crystal & functional & adatom–Ge bond length (shortest) at the lowest-barrier diffusion transition state [Å] & adatom height at the transition state of the easiest hop, relative to the clean surface's outermost atom [Å] & Bader charge at the saddle point for the most favorable hop [e] & adatom local spin magnetic moment, magnitude, by Hirshfeld analysis at the saddle of the minimum-barrier hop [μ_B] \\
\hline
single Ge adatom on bare Ge(100), with buckled dimers (p(2×2)) & r2SCAN+rVV10 & 2.38 & 1.21 & 0.23 & 0.00 \\